With rev-vdW-DF2, we obtain for HfO3 (Cmcm) (biaxial ε_∥ = +0.5%, (010) plane) a strong-absorption onset (α = 10 μm⁻¹) of 5.585 eV, an optical reflectivity at a wavelength of 589 nm of 12.91 %, a refractive index n (λ = 589 nm) of 2.122, an optical extinction coefficient at a wavelength of 589 nm of 0.000, a refractive index n (λ = 193 nm) of 2.954 and an optical extinction coefficient at a wavelength of 193 nm of 0.548. With r2SCAN meta-GGA, we obtain for HfSrSb2O8 (P-3m1) a strong-absorption onset (α = 10 μm⁻¹) of 3.990 eV, an optical reflectivity at a wavelength of 589 nm of 9.974 %, a refractive index n (λ = 589 nm) of 1.923, an optical extinction coefficient at a wavelength of 589 nm of 0.000, a refractive index n (λ = 193 nm) of 2.032 and an optical extinction coefficient at a wavelength of 193 nm of 0.345.